Computed values

| compound | system | theory | remark | soft-mode frequency (E ∥ a) [cm^-1] | soft-mode frequency along the b axis [cm^-1] | soft TO mode frequency for E ∥ c [cm^-1] | relative contribution of the soft mode to the lattice dielectric constant along a | ratio of the soft-mode dielectric strength to the ionic permittivity along b | proportion of the ionic dielectric response along c arising from the soft phonon |
|---|---|---|---|---|---|---|---|---|---|
| TiO<sub>2</sub> (structure type: anatase) | (100) film at -2% biaxial strain, space group Imma, the ideal anatase cell's axes | LDA | the same calculation in r2SCAN+rVV10 missed its lab check; r2SCAN+rVV10 missed a lab check of how strain shifts anatase's soft mode | 192 | 277 | 370 | 0.85 | 0.61 | 0.99 |